First-principles data

According to r²SCAN, an interstitial Cu atom in amorphous hydrogenated silicon carbonitride, a-SiCN:H, containing 21 at.% H (in charge state +1, mean value across supercells) (remark: the glass is a bond-switching model) has an atoms-in-molecules charge of Cu at the migration TS of 0.54 e, a M_tot (migration transition state) of 0.0 μ_B, a shortest interatomic distance to Cu at the migration transition state of 1.56 angstrom and a strain energy of the amorphous host at the migration saddle point of 0.79 eV.